DFT results

1. H interstitial defect in a low-density amorphous InGaZnO4 network (4.75 g cm⁻³), sample #5, 168 atoms: r2SCAN + transition-state theory (remark: a learned potential made the glass; the activation energy is too high, to judge by measurements) Arrhenius activation energy of the defect diffusivity (q = +1, 100–400 °C) 1.52 eV, log10 of the diffusion prefactor in cm²/s (charge +1, 100 to 400 °C) -1.1